Simulation summary

compound  symmetry  functional  ΔH_f [eV per atom]
ordered MgS0.25Se0.75  No. 38  r2SCAN+rVV10  -1.50
Au2Ga2Se3Te  No. 5  PBEsol  -0.26